DFT results

Task: estimate the DFT (r2SCAN) result for CsBeBrCl₂ (Cc) (+2.4% uniaxial strain parallel to [100]) (remark: without LO-TO splitting).
Answer: top zone-centre optical mode 593 cm^-1

Q: What does DFT (PBEsol) give for Mg₂NiPd (Fm3̄m)?
A: The cell volume per atom is 14.6 Å3/atom.